First-principles data

crystal  space group  method  result
LaCuTa2O7Cl  P4/mmm, #123  DFT-r2SCAN  La 5d orbital occupancy per atom 1.1; La 5d-band center vs. VBM (occupied states) -3.91 eV; La 4f orbital occupancy per atom 0.2; La 4f-band center vs. VBM (occupied states) -2.81 eV; Cu 3d orbital occupancy per atom 9.2; Cu 3d-band center vs. VBM (occupied states) -2.21 eV
Cs2Na12Te7  P-6, #174  r²SCAN+rVV10  Cs 5p orbital occupancy per atom 6.0; Cs 5p-band center vs. VBM (occupied states) -8.30 eV; Te 5s orbital occupancy per atom 1.8; Te 5s-band center vs. VBM (occupied states) -9.42 eV; Te 5p orbital occupancy per atom 5.3; Te 5p-band center vs. VBM (occupied states) -0.89 eV